First-principles data

Compound & Case & Method & Remark & Result \\
\hline
wet-etch acid hydrolysis of the Si-C bond of SiF3-C6H5 by H3O⁺ in water (cluster model of a low-κ film as made or after plasma) & associative pathway, 3 additional explicit waters, etchant concentration 1 mol/L & r2SCAN-D4/SMD//B3LYP-D4 & this method missed its lab check; probably too high, as the hydronium must stay beside the bond & reactant-complex free energy at 25 °C, referenced to the free reactants 31.8 kJ/mol; relative Gibbs energy of TS1 (Si-O formation, 25 °C, separated reactants taken as zero) 58.8 kJ/mol; ΔG(INT) vs. separated reactants (adduct, 25 °C) 54.8 kJ/mol; Gibbs free energy of TS2 (Si–C bond cleavage with 2 H transfers) relative to the separated reactants at 25 °C 125.7 kJ/mol; G(product complex) − G(separated reactants) at 25 °C -51.9 kJ/mol \\
the aqueous cleavage of the Si-O bond of Si(OH)3-OH by water (helped by NH3) & 3 further explicit waters, etchant at 1 mol/L, associative path & ωB97M-V/C-PCM//B3LYP-D4 & this method missed its lab check & reactant-complex free energy at 25 °C, referenced to the free reactants 27.2 kJ/mol; relative Gibbs energy of TS1 (Si-O formation, 25 °C, separated reactants taken as zero) 60.3 kJ/mol; ΔG of the first intermediate (adduct) vs. separated reactants at 25 °C 55.1 kJ/mol; ΔG(separated reactants → adduct Int2) at 25 °C 47.8 kJ/mol; G_rel of the 3rd intermediate (adduct, T = 25 °C, zero at isolated reactants) 55.6 kJ/mol; ΔG(TS4) vs. separated reactants (Si–O cleavage, 25 °C) 58.5 kJ/mol \\